Simulation summary

With DFT-HSE06, we obtain for vanadium at an interstitial site in Si (charge 0, spin 5/2, about Td symmetry, nucleus: Si with 4 Si at 2.31 to 2.41 Å and 1 V at 2.49 Å, 2.49 Å from the atom with the most spin, mean of 4 alike) (remark: the ground state is unsure; the isotropic part lacks core polarization) a ²⁹Si principal hyperfine coupling constant (smallest in magnitude) of 5.48 MHz, a median-magnitude eigenvalue of A(²⁹Si) of 5.48 MHz and a ²⁹Si HF tensor principal value Aii (largest in magnitude) of 8.34 MHz.